Computed values

- the second transition state in the aqueous cleavage of the In-N bond of In(OH)F(H2O)-NHIn(OH)2(H2O) (a cluster model of InN) by H3PO4, 3 further explicit waters, etchant at 1 mol/L, a path on which the metal first binds the new group; at this point: In-N breaks and H transfer: ωB97M-V/SMD//B3LYP-D4 Wiberg index of the scissile In–N bond to the leaving group 0.11, IAO partial charge of the central In 1.62 e, IAO partial charge of the leaving nitrogen atom -1.02 e
- first transition state for In–N bond cleavage in In(OH)F(H<sub>2</sub>O)-NHIn(OH)<sub>2</sub>(H<sub>2</sub>O) (InN cluster model) by HF in water, 3 further explicit waters, etchant at 1 mol/L, a path on which the metal first binds the new group; at this point: In-F forms: ωB97M-V/SMD//B3LYP-D4 Wiberg index of the scissile In–N bond to the leaving group 0.47, IAO partial charge of the central In 1.55 e, IAO partial charge of the leaving nitrogen atom -0.99 e, Wiberg bond index of the forming In–F bond 0.16